Calculated properties

compound & space group & case & method & remark & top optical phonon [cm⁻¹] \\
\hline
ScCu2Al3 & P6/mmm & - & LDA & without LO-TO splitting & 544 \\
CsCl-type AlPd & - & +2.4% biaxial strain in the (001) plane, other dimensions held & r2SCAN & without LO-TO splitting & 209 \\
Nb-Ir compound NbIr$_5$ & Cmmm, orthorhombic & - & HSE06 & without LO-TO splitting & 242 \\
Mg$_2$ZnO$_3$ (magnesium zinc oxide) & I4/mmm, tetragonal & - & PBEsol & without LO-TO splitting & 558 \\
KBa$_2$TlI$_6$ (potassium barium thallium iodide) & R3, rhombohedral & - & PBEsol & without LO-TO splitting & 104 \\
Ag2InGaSeTe3 & P1 & at 4 GPa & PBEsol & without LO-TO splitting & 244 \\
ordered MgAs$_{0.5}$P$_{3.5}$ & P1, triclinic & +2% biaxial strain in the (001) plane, other dimensions held & r2SCAN & without LO-TO splitting & 470 \\
LiCaCoH6 & F-43m & - & LDA & without LO-TO splitting & 1916 \\